r²SCAN+SOC gives MnRuPdAl (space group F-43m) (remark: not the ground state) a density of states within about 0.2 eV of the Fermi level of 0.457 states/eV per atom, a largest spin moment on one atom of 3.728 μB and a largest orbital moment on one atom, in size of 0.033 μB.

LDA (VWN) gives AsCu3 (space group Pm-3m) (at 3 GPa) a density of states within about 0.2 eV of the Fermi level of 0.278 states/eV per atom.

mTASK gives Cu5Au (space group C2/m) (on the lattice of Cu5In) a density of states within about 0.2 eV of the Fermi level of 0.263 states/eV per atom.

r2SCAN meta-GGA predicts that Ti3Mo (space group Amm2) has a density of states within about 0.2 eV of the Fermi level of 1.271 states/eV per atom, a mean Fermi velocity of 2.555 10⁵ m/s, a Drude plasma energy (mean over directions) of 4.197 eV and a resistivity times mean free path, ρλ (mean over directions) of 8.729 10⁻¹⁶ Ω m².

r2SCAN meta-GGA gives YZn3Ni2 (space group Cmmm) a density of states within about 0.2 eV of the Fermi level of 0.548 states/eV per atom.

BEEF-vdW predicts that FeAu7 (space group Fm-3m) (remark: not the ground state) has a density of states within about 0.2 eV of the Fermi level of 0.939 states/eV per atom, a spin polarisation near the Fermi level of -66.74 % and a largest spin moment on one atom of 3.091 μB.

r²SCAN-L gives CaZn3Ga (space group I4mm) a density of states within about 0.2 eV of the Fermi level of 0.392 states/eV per atom.

r2SCAN meta-GGA predicts that As3O4I (space group P4/mmm) has a density of states within about 0.2 eV of the Fermi level of 0.048 states/eV per atom.

HSE06 hybrid DFT gives TaRu2Ag (space group I-4m2) a density of states within about 0.2 eV of the Fermi level of 0.655 states/eV per atom and a mean Fermi velocity of 3.469 10⁵ m/s.

HSE06 hybrid DFT gives PdNiAuIn (space group Pmmm) (-1% biaxial strain in the (001) plane) a density of states within about 0.2 eV of the Fermi level of 0.177 states/eV per atom, an energy relative to the unstrained cell of 1.994 meV/atom and a mean in-plane stress, positive in tension of -2.164 GPa.

r²SCAN+D3(BJ) gives BaPt2Zn3 (space group P6/mmm) a density of states within about 0.2 eV of the Fermi level of 0.355 states/eV per atom.

GGA-PBEsol gives HfPdCu (space group P4/nmm) a density of states within about 0.2 eV of the Fermi level of 0.316 states/eV per atom, a Drude plasma energy (mean over directions) of 4.204 eV, a Drude plasma energy (in the basal plane) of 4.499 eV, a Drude plasma energy (along c) of 3.543 eV, a resistivity times mean free path, ρλ (mean over directions) of 15.97 10⁻¹⁶ Ω m² and a resistivity times mean free path, ρλ (in the basal plane) of 14.08 10⁻¹⁶ Ω m².

MS0 gives Pt3Li2 (space group P-3m1) (on the lattice of Pt3Ag2) a density of states within about 0.2 eV of the Fermi level of 0.427 states/eV per atom.

GGA-PBEsol gives Y2AlSi2 (space group Immm) a density of states within about 0.2 eV of the Fermi level of 0.486 states/eV per atom.

r2SCAN meta-GGA predicts that D022 TaAl3 (space group I4/mmm) (-1.5% biaxial strain in the (100) plane, other dimensions held) has a density of states within about 0.2 eV of the Fermi level of 0.144 states/eV per atom, an energy relative to the unstrained cell of 7.864 meV/atom and a mean in-plane stress, positive in tension of -5.580 GPa.

r²SCAN+rVV10 gives fcc gold (+3% biaxial strain in the (111) plane) a density of states within about 0.2 eV of the Fermi level of 0.271 states/eV per atom, a mean Fermi velocity of 14.27 10⁵ m/s, a Drude plasma energy (mean over directions) of 9.082 eV, a Drude plasma energy (in the basal plane) of 9.013 eV, a Drude plasma energy (along c) of 9.217 eV and a resistivity times mean free path, ρλ (mean over directions) of 8.588 10⁻¹⁶ Ω m². In experiments on unstrained Au (Fm-3m), the plasma energy is 9.1 eV (Drude model parameter), the plasma energy is 8.83 eV (optical constants) and the plasma energy is 9 eV (Drude, interband term separate).